{"formula": "solid form of Ru(C₃H₉O₃P)₄H₂ containing the C₃H₉O₃P moiety (SMILES COP(OC)OC)", "case": "molecular solid, P1̄, 6 f.u. per primitive cell", "xc": "rev-vdW-DF2", "mean Ru-P bond length [Å]": 2.280, "shortest intermolecular O-H contact [Å]": 2.24, "shortest intermolecular H-H contact [Å]": 2.03, "shortest intermolecular C-H contact [Å]": 2.68}